| formula | symmetry | system | theory | remark | surface energy per unit area [J/m^2] |
|---|---|---|---|---|---|
| CdBeS2 | Pna21, #33 | (320) slab | DFT-r2SCAN | - | 0.5 |
| In2AlN3 | Imm2, #44 | (101) slab | r2SCAN+rVV10 | may be polar | 2.5 |
| LiAl12 | I4/mmm, #139 | (110) slab | DFT-r2SCAN | - | 0.8 |
| K2Na2NbW3O12 | Pmm2, #25 | (010) slab | DFT-r2SCAN | - | 1.0 |
| Lu2FeAl3 | R-3m, #166 | (21-31) slab | DFT-r2SCAN | - | 1.6 |
| elpasolite Rb2NaFeF6 | - | (111) slab | r2SCAN+U | - | 0.5 |
| Cd4ZnS5 | R3m, #160 | (11-23) slab | DFT-r2SCAN | - | 0.6 |
| NaSbSe2 | R-3m, #166 | (10-17) slab | r2SCAN+rVV10 | - | 0.4 |
| Cs2HgTe | Fm-3m | (331) surface | r2SCAN+rVV10 | perhaps lowered by a distortion | 0.3 |
| Ba8Sr7CaTi16O48 | I4mm, #107 | (100) slab | DFT-r2SCAN | - | 1.5 |
| Zn16GeSi16Sb31 | C2, #5 | (310) slab | DFT-r2SCAN | - | 0.7 |
| TiV3C2As2 | P3m1, #156 | (01-13) slab | DFT-r2SCAN | - | 1.8 |